Cs2BrCl (P4/mmm)
functional: DFT-r2SCAN
CBM effective mass: 0.34 m₀

trigonal CaPbMg$_{4}$S$_{6}$O$_{24}$ (P-3)
functional: DFT (LDA)
remark: doubtful
CBM effective mass: 4.28 m₀

tetragonal Cs$_{2}$HI (P4/mbm)
functional: DFT-PBE
CBM effective mass: 0.64 m₀

ZrSi4GeN8 (I-4)
functional: LAK
CBM effective mass: 0.47 m₀

monoclinic HfSn$_{2}$SiO$_{8}$ (C2)
functional: vdW-DF
CBM effective mass: 0.81 m₀

3R-molybdenum(IV) selenide, isolated sheet, 5-layer
functional: PBE+D3(BJ)
CBM effective mass: 0.65 m₀

3R-WS2 (R3m), sheet, 1 layer
functional: GLLB-SC
CBM effective mass: 0.31 m₀

Lu3AlO6 (R-3)
functional: DFT-PBE
CBM effective mass: 0.40 m₀

rhombohedral MnBi$_{2}$Te$_{4}$ (R-3m), isolated sheet, 2-layer
functional: PBE+D3(BJ)
CBM effective mass: 0.65 m₀

monoclinic ordered Hf$_{0.5}$Zr$_{0.5}$SSe (Cm), isolated sheet, 2-layer
functional: r²SCAN+D3(BJ)
remark: doubtful
CBM effective mass: 0.42 m₀

orthorhombic RbBaI$_{3}$ (Pnma)
functional: vdW-DF-C09
remark: doubtful: the result may have an error that comes from the set-up or the analysis
CBM effective mass: 0.50 m₀

cubic AgBaF$_{3}$ (Pm-3m)
functional: DFT-PBE
remark: doubtful: the gap is so narrow that the bands may be inverted
CBM effective mass: 0.43 m₀